Calculated properties

B2GP-PLYP-D3(BJ)//ωB97X-D3(BJ) run on gas-phase dissociation Ta(NtBu)(NH2) → Ta(NtBu) + NH2 (remark: not checked against measurements; spin-contaminated) finished: bond dissociation energy at 0 K = 4.02 eV
scalar-relativistic r²SCAN run on isolated neutral Ar–Pd atom pair, lowest state found, a positive value means Pd is the positive end of the dipole finished: dipole at 0.6 Å internuclear separation = -0.69 D, dipole at 0.7 Å internuclear separation = -2.33 D, dipole at 0.8 Å internuclear separation = -0.98 D, dipole at 0.9 Å internuclear separation = 0.40 D, dipole at 1 Å internuclear separation = 1.27 D, dipole at 1.1 Å internuclear separation = 1.77 D
r2SCAN run on amorphous oxide with a metal composition of In:Ga:Zn = 2:1:1, O atom (bonded to 1 In, 1 Ga and 2 Zn; 3.07 Å from the defect) at interstitial H (charge -1; as H on metal; nearest metals Zn at 1.6 Å, Zn at 1.7 Å, In at 2.6 Å, Ga at 2.9 Å and Zn at 3.2 Å) (remark: such values missed their lab check; a learned potential made the glass; usually not the lowest form at this charge; includes a lasting rearrangement of the glass) finished: ¹⁷O C_Q = 2.67 MHz, η (EFG) = 0.80
HSE06 run on diamond cubic Si, H_i–Pt_Si, charge 0, spin 1/2, about Cs symmetry, nucleus: Si with 3 Si at 2.33 to 2.38 Å, 1 H at 2.35 Å and 1 Pt at 2.37 Å, 2.37 Å from the atom with the most spin, mean of 2 alike finished: atomic spin population (Voronoi partitioning) = 0.161 electrons, atomic s spin population ρ_s (PAW sphere) = 0.007 electrons, integrated p spin density inside the atomic PAW sphere = 0.061 electrons, integrated d spin density inside the atomic PAW sphere = 0.002 electrons